DFT results

## amorphous mixed oxide of indium, gallium and zinc in the atomic proportions 2:1:2, Ga atom (bonded to 5 O at 1.88 to 2.05 Å), defect-free, quenched sample 6
LAK on r2SCAN geometries results
remark: such values missed their lab check; a learned potential made the glass
⁷¹Ga quadrupolar coupling constant C_Q: -13.2 MHz

## amorphous In-Ga-Zn oxide (In:Ga:Zn = 1:4:1), Ga atom (bonded to 5 O; 2.59 Å from the defect) at an O vacancy holding two H (charge +2; as one H on metal and a hydroxyl; the missing O was bonded to 3 Ga and 1 Zn; nearest metals Ga at 1.8 Å, Ga at 2.0 Å, Ga at 2.4 Å, Zn at 2.7 Å and Ga at 3.5 Å)
LAK on r2SCAN geometries results
remark: such values missed their lab check; a learned potential made the glass; the sign means little, as η is near 1
⁷¹Ga quadrupolar coupling constant C_Q: -13.9 MHz

## a-GaZnO (Ga:Zn = 1:1), Ga atom (bonded to 4 O; 4.00 Å from the defect) at an O vacancy with one H 2.8 Å away (charge -1; as H on metal; the missing O was bonded to 2 Ga and 1 Zn; the metals nearest to the vacant site are Ga at 1.5 Å, Zn at 1.9 Å, Ga at 2.1 Å, Zn at 3.3 Å and Ga at 3.4 Å)
LAK on r2SCAN geometries results
remark: such values missed their lab check; a learned potential made the glass; metals trap two of the electrons
⁷¹Ga quadrupolar coupling constant C_Q: -10.1 MHz

## a-InGaO (In:Ga = 2:1), Ga atom (with a share of the trapped electrons; neighbours O at 1.91, 2.01, 2.09 and 2.29 Å; nearest metal Ga at 2.92 Å; 1.55 Å from the defect) at an O vacancy (charge 0; the missing O was bonded to 2 In and 2 Ga; nearest metals Ga at 1.6 Å, In at 2.1 Å, Ga at 2.2 Å, In at 2.4 Å and Ga at 3.4 Å)
LAK on r2SCAN geometries results
remark: such values missed their lab check; a learned potential made the glass; the structure isn't a minimum in HSE06
⁷¹Ga quadrupolar coupling constant C_Q: 21.8 MHz
asymmetry parameter η of the electric field gradient tensor: 0.65